First-principles data

## Ag₂Tb₂Zn₁₅(0001) slab (R-3m, #166)
DFT (r2SCAN) results
remark: on the TbZn3 side of (0001), next to Tb and Zn
r2SCAN dissociative adsorption energy of CH₄ (adjacent fragments): -0.03 eV

## Au₃MgSr₃(20-1) slab (C2/m, #12)
DFT (r2SCAN) results
remark: on (20−1), C next to Sr, H to Au
r2SCAN dissociative adsorption energy of CH₄ (adjacent fragments): 0.65 eV

## AgMgPt₄(131) slab (Cmmm, #65)
DFT (r2SCAN) results
remark: on (131), nearest to Pt
r2SCAN dissociative adsorption energy of CH₄ (adjacent fragments): 0.42 eV

## chalcopyrite As₂CdSn(110) slab
DFT (r2SCAN) results
remark: on (110), C next to Sn, H to As
r2SCAN dissociative adsorption energy of CH₄ (adjacent fragments): -0.08 eV

## CuMnPt₆(111) slab (Fm-3m, #225)
DFT (r2SCAN) results
remark: on the Pt3Cu side of (111), C next to Pt, H to Cu and Pt
r2SCAN dissociative adsorption energy of CH₄ (adjacent fragments): 0.16 eV

## LaMg4Sn2 (P42/mnm), (221) surface
DFT (r2SCAN) results
remark: on (221), C next to La, H to La and Mg
r2SCAN dissociative adsorption energy of CH₄ (adjacent fragments): -0.02 eV

## AuPSr(10-12) slab (P6₃/mmc, #194)
DFT (r2SCAN) results
remark: on (10−12), C next to Sr, H to P
r2SCAN dissociative adsorption energy of CH₄ (adjacent fragments): 1.16 eV

## GaHgLa(10-12) slab (P6₃mc, #186)
DFT (r2SCAN) results
remark: on the Ga side of (10−12), C next to Ga, H to Ga and La
r2SCAN dissociative adsorption energy of CH₄ (adjacent fragments): -0.34 eV